Within r2SCAN molecular dynamics, the recoil ejection of Br from the surface of slab of Si(100)-(2×1) with each dimer atom capped by one H and 1.7 caps per nm² subsequently exchanged for Br (primary knock-on atom Br in the topmost position, 1 Br–Si bond to the slab, directed along the normal toward vacuum, 1.18 nm² cell, 0 K) (remark: this method missed its lab check on differences between elements' cohesive energies; from the kinematics of one elastic head-on hit from behind, so not a sputtering threshold) is found to have a He ion energy required to give the threshold recoil in a head-on elastic collision of 26.5 eV, a Ne ion energy required to give the threshold recoil in a head-on elastic collision of 7.49 eV, an Ar ion energy required to give the threshold recoil in a head-on elastic collision of 5.42 eV, a Kr ion energy required to give the threshold recoil in a head-on elastic collision of 4.82 eV, a Xe ion energy required to give the threshold recoil in a head-on elastic collision of 5.12 eV and a knock-on threshold (incident electron energy) of 153 keV.